Calculated properties

r2SCAN meta-GGA predicts that orthorhombic HfTiZn2In (space group Amm2) has a volume-normalized absorption cross section of a small nanosphere in water (400–700 nm) of 16 μm²/μm³ and a volume-normalized absorption cross section of a small nanosphere in water (700–1350 nm) of 5.0 μm²/μm³.
r2SCAN meta-GGA gives monoclinic SrSc2Si3O10 (space group P2_1/m) a zz component of the Sr electric-field-gradient tensor in its principal axis system of 7.36 ×10²¹ V/m², an asymmetry parameter of the electric field gradient at Sr of 0.86, an absolute value of the nuclear quadrupole coupling constant of strontium of 54.3 MHz, a highest ν_NQR(Sr) of 8.49 MHz, a zz component of the Sc electric-field-gradient tensor in its principal axis system of 3.56 ×10²¹ V/m² and an asymmetry parameter of the electric field gradient at Sc of 0.75.
r2SCAN meta-GGA predicts that orthorhombic NbCo6Al5 (space group Cmmm) has a net spin moment of 0.00 μ_B/atom.
r2SCAN meta-GGA predicts that triclinic La5Gd3O12 (space group P1) has a shear modulus G of 47.2 GPa, a modulus of elasticity of 126 GPa, a Poisson coefficient of 0.33, a mass density of 6.49 g cm⁻³, a bulk modulus of 127 GPa and an elastic anisotropy (universal index) of 0.17.
r2SCAN meta-GGA predicts that orthorhombic LaPtSn3 (space group Cmmm) has a mean Bader charge on lanthanum atoms of 1.53 e, a mean Bader charge on platinum atoms of -1.42 e and a mean Bader charge on tin atoms of -0.03 e.
r2SCAN meta-GGA predicts that Na5AlO4 (space group Pbca) has an electron effective mass m* of 0.43 m_e.
r2SCAN meta-GGA predicts that orthorhombic Zr6Rh5Au (space group Immm) has a formation enthalpy of -0.73 eV per atom.
r2SCAN meta-GGA gives cubic Ti5Rh3 (space group Im-3m) a net spin moment of 0.00 μ_B/atom.
r2SCAN meta-GGA predicts that ErAl3 (space group R-3m) has a nearest-neighbour Al–Al distance of 2.72 Å and a nearest-neighbour Er–Al distance of 2.94 Å.
r2SCAN meta-GGA predicts that tetragonal VFeRu2 (space group P4/mmm) has a nearest-neighbour V–Ru distance of 2.57 Å and a nearest-neighbour Fe–Ru distance of 2.60 Å.
r2SCAN meta-GGA predicts that tetragonal NdFe4Al8 (space group I4/mmm) has an ε″ (interband, 0.5 eV) of 59, an ε″ (interband, 0.75 eV) of 36, an ε″ (interband, 1 eV) of 29, an ε″ (interband, 1.25 eV) of 25, an ε″ (interband, 1.5 eV) of 24 and an ε″ (interband, 2 eV) of 18.
r2SCAN meta-GGA gives ScRu3Ga4 (space group Pmma) a ⟨V_Bader⟩(Sc) of 10.4 Å^3, a ⟨V_Bader⟩(Ru) of 18.0 Å^3 and a ⟨V_Bader⟩(Ga) of 13.1 Å^3.